{"compound": "3C-SiC", "space_group": "F-43m", "system": "Mn on Si's site, neutral, 3 unpaired electrons", "method": "r²SCAN", "remark": "rough, as its electronic state depends on the k-points; rough, as an atom is too loosely held to be harmonic; sensitive to a small gap between the defect's levels", "on-site force constant of Mn (softest direction) [eV/Å²]": 18.0, "on-site force constant of Mn (intermediate direction) [eV/Å²]": 20.0, "on-site force constant of Mn (stiffest direction) [eV/Å²]": 20.0}